DFT results

- (2×2)-O/Ru(0001) (0.25 ML, hcp hollow), C atom (in C8H10O2Ru; bonded to 3 C and Ru; one of 2 alike) of the adsorbed product of the step Ru(dmbd)(CO)3 → Ru(dmbd)(CO)2* + CO* (dmbd = 2,3-dimethylbutadiene), coverage 0.99 per nm²: r2SCAN ΔSCF on r2SCAN+rVV10 geometries (remark: its lab check passed, but had no case like this; the product may have lower forms) carbon 1s electron binding energy below the Fermi level after calibration against a single experimental peak 284.46 eV
- originally adsorbate-free amorphous HfO2 following an uptake of 15.1 HCl per nm², reaction HCl(g) → HCl(surface, split or whole), 1.20 nm² cell: RPBE//r2SCAN+rVV10 (remark: not checked against measurements; a rebuilt layer, which a real surface needn't reach; one patch of a glass that a learned potential made) average reaction energy from zero to this coverage -0.52 eV, mean energy change of the reaction on going from 10.0 nm⁻² to this coverage -0.57 eV
- dried amorphous SiO2, with strained, exposed Si and 1.4 free OH per nm², Cl atom (in Cl3Si; bonded to Si; accepting an H bond from O; one of 3 alike) of reacted SiCl4 (split into Cl3Si (on O) and Cl (on Si)), coverage 0.69 per nm²: r2SCAN on r2SCAN+rVV10 geometries (remark: one small patch, and a learned potential made the glass; the surface is metastable, as it has a lower form; other products may be lower) ground-state Bader charge of Cl -0.73 e, Bader charge on Cl in the core-hole state, including the charge of the hole 0.04 e, increase in the adsorbate's Bader electron population with the core hole (an overestimate of the charge transfer) 0.10, range of initial-state Cl 2p3/2 core-level shifts among like atoms (max − min) 0.08 eV
- WSi2 (I4/mmm), free-standing 0.77 nm diameter [001] nanowire, 27 atoms per repeat, as W9Si18: PBEsol + non-self-consistent spin-orbit coupling on rescaled r2SCAN geometries (remark: run without spin, though it may be magnetic) electronic density of states at the Fermi energy, N(E_F) 0.754 states/(eV atom)